First-principles data

With r2SCAN+rVV10, we obtain for orthorhombic Ca-Ru compound Ca4Ru (space group Ibam) a colour CIELAB (L*) of 79, a colour CIELAB (a*) of 2, a colour CIELAB (b*) of 5 and a colour CIELAB (C*) of 5.

With DFT (r2SCAN), we obtain for tetragonal Pd-Au-In compound Pd9Au2In (space group P4/mmm) a states at the Fermi level of 0.96 per eV per atom.

With DFT (r2SCAN), we obtain for SrCoNi (space group Imma) a field gradient Vzz (Sr) of -1.95 ×10²¹ V/m², a field gradient's asymmetry (Sr) of 0.54, a quadrupole coupling size (Sr) of 14.4 MHz, a highest NQR line (Sr) of 2.33 MHz, a field gradient Vzz (Ni) of 2.77 ×10²¹ V/m² and a field gradient's asymmetry (Ni) of 0.46.

Calculations on orthorhombic strontium cobalt oxide (SrCo2O4) (space group Pmmn) with r2SCAN+U yield an electron mass (along c) of 1.1 m_e, an electron mass (along a) of 1.2 m_e and an electron mass (along b) of 1.7 m_e.

With r2SCAN shifted to the HSE06 gap + spin-orbit coupling, we obtain for rhombohedral PbGeTe2 (space group R-3m) a refractive index at 589 nm (across c) of 4.07 and a refractive index at 589 nm (along c) of 4.08.

Calculations on rhombohedral cesium rubidium gold antimonide (CsRb2Au3Sb2) (space group R-3m) with r2SCAN+rVV10 shifted to the HSE06 gap yield a refractive index at 589 nm (across c) of 3.92 and a refractive index at 589 nm (along c) of 3.93.

Calculations on Ce4Si2O7Se3 (space group I41/amd) with DFT (r2SCAN) yield a volume of 17 Å³ per atom.

With r2SCAN+rVV10 shifted to the HSE06 gap, we obtain for Cd4BeTe5 (space group I-4) a theoretical onset above band gap of 0.04 eV, an onset of direct absorption at 10 per μm of 3.06 eV, a direct absorption at 589 nm of 2.1 per μm and an efficiency of an ideal solar cell 0.5 μm thick by direct absorption of 21.4 %.